Calculated properties

With PET-OMat-S (machine-learned potential), we obtain for orthorhombic InGa2BSb4 (Pmm2, No. 25) a B_0 of 50 GPa.